Calculated properties

Q: What does r2SCAN+rVV10//rev-vdW-DF2 give for the surface reaction Rh(CH$_2$CHCH$_2$)(CO)$_2$(ads) → Rh(CH$_2$CHCH$_2$)(CO)(ads) + CO(ads) on Rh(111) at an initial CO coverage of 7.9 nm⁻² (supercell area of 1.01 nm²) (remark: the same calculation in rev-vdW-DF2 missed its lab check on clean surfaces' barriers; the slab's lower magnetic state isn't used)?
A: The activation energy from the adsorbed reactant is 0.38 eV, the apparent activation energy relative to the gas-phase reactant is -2.44 eV and the transition-state destabilisation relative to the clean surface, both energies referenced to the gas (positive = less stable) is 1.10 eV.

Q: What does RPBE//rev-vdW-DF2 give for NiCl$_2$(ads) → NiCl(ads) + Cl(ads) over Cl-precovered (7.5 per nm²) Al/Ni-terminated NiAl(110) (supercell area of 0.94 nm²) (remark: an adsorbed state may be short-lived; the saddle has no imaginary mode on a rigid slab; the layer rearranges into a higher form than its reference, and a lower one may exist)?
A: The activation energy from the adsorbed reactant is 0.12 eV.

Q: What does r2SCAN+rVV10//rev-vdW-DF2 give for the reaction Ir(C2H4)(Cp)* → Ir(Cp)* + C2H4* on Ir(100) (remark: the same calculation in rev-vdW-DF2 missed its lab check; an adsorbate's ring lies on the surface, and has nearly left its metal; close to its periodic image, so may depend on the cell's size)?
A: The activation energy from the adsorbed reactant is 0.97 eV.

Q: What does RPBE//rev-vdW-DF2 give for Ta(CH$_3$)$_2$(NH)Cl$_2$* + CH$_3$* formation from Ta(CH$_3$)$_3$(NH)Cl$_2$* on the (10$\bar{1}$1) plane of ε-TaN with a terminating N layer?
A: The activation energy from the adsorbed reactant is 0.05 eV.

Q: What does rev-vdW-DF2 give for the reaction Mo(N(CH3)2)4* → Mo(CH3NCH2)(N(CH3)2)3* + H* on Mo(321) precovered with 10.8 O per nm² (1.67 nm² cell) (remark: this method missed its lab check on clean surfaces' barriers; the layer rearranges into a higher form than its reference, and a lower one may exist)?
A: The activation energy from the adsorbed reactant is 0.50 eV, the apparent activation energy relative to the gas-phase reactant is -2.73 eV and the transition-state destabilisation relative to the clean surface, both energies referenced to the gas (positive = less stable) is 1.10 eV.

Q: What does rev-vdW-DF2 give for the reaction hfac* → CF2C(O)CHC(CF3)O* + F* on Al/Cu-terminated θ-CuAl2(101) (hfac: hexafluoroacetylacetonate) (remark: this method missed its lab check; the surface itself rearranges)?
A: The activation energy from the adsorbed reactant is 0.25 eV.

Task: estimate the r2SCAN+rVV10//rev-vdW-DF2 result for the RuH(PF$_3$)$_3$* fragmentation step giving RuH(PF$_3$)$_2$* + PF$_3$* on a RuAl(110) slab with an Al/Ru mixed termination (remark: the same calculation in rev-vdW-DF2 missed its lab check; an earlier saddle may be higher; the slab's lower magnetic state isn't used).
Answer: activation energy from the adsorbed reactant 0.29 eV

Task: estimate the RPBE//rev-vdW-DF2 result for the reaction Ru(cymene)(tmm)* → Ru(cymene)* + tmm* on Ru(0001) precovered with 7.5 O per nm² (1.59 nm² cell, cymene: p-cymene, tmm: trimethylenemethane) (remark: only an estimate, as no saddle converged; the reactant is unbound in this method, so this means little).
Answer: activation energy from the adsorbed reactant 0.20 eV

Q: What does optB88-vdW//rev-vdW-DF2 give for PH$_2$(ads) → PH(ads) + H(ads) on CoSi$_2$(110) with mixed Co/Si termination (remark: the same calculation in rev-vdW-DF2 missed its lab check)?
A: The activation energy from the adsorbed reactant is 0.39 eV.

Q: What does rev-vdW-DF2 give for the reaction Si2H6* → 2 SiH3* on Ru/Si-terminated CsCl-type RuSi(110) precovered with 3.1 PF3 per nm² (supercell area of 0.97 nm²) (remark: this method missed its lab check on clean surfaces' barriers; an adsorbate has partly split; it may split as it lands; the barrier may be too low, as DFT didn't follow the whole path)?
A: The activation energy from the adsorbed reactant is 0.97 eV.